DFT results

WC gives the monoclinic AlGa$_2$AsSe$_3$(0 1 0) surface [Cm, No. 8] (film 5.8 angstroms in thickness) (remark: doubtful: the cell's symmetry or starting geometry may have kept it from a lower structure) an electron affinity χ of 4.46 eV. DFT (LDA) predicts that the (0 1 0) face of monoclinic scandium indium nitride (Sc$_2$InN$_3$) [C2/c, No. 15] (film 14.4 angstroms in thickness) has an electron affinity χ of 3.86 eV. SCAN predicts that the cubic intermetallic K$_2$Pt(3 1 1) surface [Fm$\bar{3}$m, No. 225] (film 11.3 angstroms in thickness) has an electron affinity χ of 2.04 eV. hybrid DFT (HSE06) gives the rhombohedral Al$_2$Ga$_3$P$_4$Sb(11$\bar{2}$0) surface [R3m, No. 160] (film 5.9 angstroms in thickness) an electron affinity χ of 4.77 eV. HSE12s gives a two-dimensional crystal of monoclinic Ga$_2$SeS [Pm, No. 6] (2L) an electron affinity χ of 3.65 eV. r2SCAN+D3(BJ)-ATM predicts that the rhombohedral Ga$_4$InPAs$_4$(11$\bar{2}$0) surface [R3m, No. 160] (film 4.0 angstroms in thickness) has an electron affinity χ of 3.60 eV. hybrid DFT (HSE06) predicts that a neutral Al vacancy defect ($\mathrm{Vac_{Al}}$) in a sheet of AlSCl (36-site supercell) (remark: doubtful) has an electron affinity χ of 6.75 eV. DFT (LDA) predicts that the orthorhombic SnAg$_2$Se$_2$Te(0 1 0) surface [Cmc2$_1$, No. 36] (film 3.8 angstroms in thickness) has an electron affinity χ of 4.40 eV. HISS gives a two-dimensional crystal of Au$_2$BrI (remark: doubtful) an electron affinity χ of 2.48 eV. r2SCAN+D3(BJ) gives a two-dimensional crystal of trigonal hafnium titanium selenide (Hf$_2$TiSe$_6$) [P$\bar{3}$1m, No. 162] (2L) an electron affinity χ of 5.29 eV. TASK predicts that the (0 1 0) face of monoclinic strontium tin sulfide (SrSnS$_2$) [Cm, No. 8] (film 8.8 angstroms in thickness) has an electron affinity χ of 1.76 eV. EV93 predicts that the monoclinic Zn$_3$HgSSe$_3$(0 1 0) surface [Cm, No. 8] (film 10.0 angstroms in thickness) has an electron affinity χ of 3.62 eV. r2SCAN+D3(BJ) predicts that the (1 1 0) face of monoclinic tin sulfide (Sn$_5$S$_6$) [C2/m, No. 12] (film 11.8 angstroms in thickness) (remark: doubtful: the cells may differ in a second way, such as a distortion that only some of them made, so their differences needn't come from the stated change) has an electron affinity χ of 4.33 eV. HSE03 predicts that the (1 0 0) face of tetragonal potassium sodium vanadium oxide (KNa$_2$VO$_4$) [I$\bar{4}$2m, No. 121] (film 8.6 angstroms in thickness) has an electron affinity χ of 2.38 eV. TASK predicts that the (101) surface of Sr3Al2O6 [I4/mmm] (3.7 Å film) has an electron affinity χ of 0.33 eV. DFT-PBEsol predicts that the (1 0 0) face of orthorhombic barium ytterbium nickel oxide (BaYb$_2$NiO$_5$) [Immm, No. 71] (film 7.4 angstroms in thickness) (remark: doubtful: the cells may be in different spin or electronic states, so their differences needn't come from the stated change; 4f levels left out) has an electron affinity χ of 2.85 eV. DFT (r2SCAN) gives the (1 1 0) face of tetragonal cadmium mercury sulfide (CdHgS$_2$) [I$\bar{4}$2d, No. 122] (film 6.2 angstroms in thickness) (remark: doubtful: this method may have relaxed the cell to another structure than the given one) an electron affinity χ of 4.21 eV. mBEEF gives the monoclinic Bi$_4$SeTe$_5$(0 1 0) surface [C2/m, No. 12] (film 8.7 angstroms in thickness) an electron affinity χ of 4.93 eV. rev-vdW-DF2 predicts that the rhombohedral In$_5$NP$_2$Sb$_2$(11$\bar{2}$0) surface [R3m, No. 160] (film 6.3 angstroms in thickness) (remark: doubtful: the cells may differ in a second way, such as a distortion that only some of them made, so their differences needn't come from the stated change) has an electron affinity χ of 4.53 eV. DFT (r2SCAN) predicts that the (010) surface of Ba3SiI2 [Fddd] (6.9 Å film) has an electron affinity χ of 1.90 eV. r2SCAN+D3(BJ) gives a sheet of ScSbSeTe2 [C2/m] (1 layer) an electron affinity χ of 4.19 eV. DFT-PBEsol predicts that the (10-11) surface of ZrGe2O6 [P-31m] (12.4 Å film) has an electron affinity χ of 3.92 eV. r2SCAN+D3(BJ) gives a two-dimensional crystal of trigonal Lu$_2$CAt$_2$ [P$\bar{3}$m1, No. 164] (1 layer thick) an electron affinity χ of 4.05 eV. MGGAC predicts that the tetragonal Al$_4$InPSb$_4$(1 0 0) surface [I$\bar{4}$, No. 82] (film 4.8 angstroms in thickness) has an electron affinity χ of 5.25 eV. DFT (LDA) gives a two-dimensional crystal of zirconium tin sulfide (ZrSnS$_4$) an electron affinity χ of 6.54 eV. DFT (LDA) predicts that the (010) surface of Ag2PbBr4 [C2/m] (11.2 Å film) has an electron affinity χ of 4.17 eV. DFT-PBEsol predicts that the monoclinic SnPbSTe(0 1 0) surface [Cm, No. 8] (film 8.6 angstroms in thickness) has an electron affinity χ of 3.83 eV. hybrid DFT (HSE06) predicts that the tetragonal U$_2$N$_2$Te(1 0 1) surface [I4/mmm, No. 139] (film 7.3 angstroms in thickness) (remark: doubtful) has an electron affinity χ of 1.79 eV. hybrid DFT (HSE06) predicts that the (1 0 0) face of tetragonal strontium nickel phosphide (SrNi$_2$P$_2$) [I4/mmm, No. 139] (film 3.9 angstroms in thickness) has an electron affinity χ of 4.47 eV. HSEsol gives the (010) surface of GeO2 [Pna21] (10.8 Å film) an electron affinity χ of 5.17 eV. r2SCAN+D3(BJ)-ATM predicts that the (100) surface of YCuOSe [P4/nmm] (5.8 Å film) has an electron affinity χ of 2.68 eV. HSE06+D3(BJ) gives a two-dimensional crystal of monoclinic Mo$_2$WS$_5$Te [Cm, No. 8] (1 layer thick) (remark: doubtful) an electron affinity χ of 3.55 eV.